formula	space group	functional	largest squared electromechanical coupling factor for thickness-shear vibration [%]	largest effective transverse piezoelectric coefficient of a clamped film [C m⁻²]	energy-harvesting figure of merit FOM_max [GPa]
CuSi2P3	Cc	r2SCAN	0.4	0.24	0.5
half-Heusler GdPtSb	-	r²SCAN and HSE06	1.3	0.37	0.87
MgCd4Se5	R3m, no. 160	r²SCAN+rVV10 and r²SCAN	2.8	0.25	0.8
LiMgAs	F-43m, no. 216	r2SCAN	0.2	0.09	0.08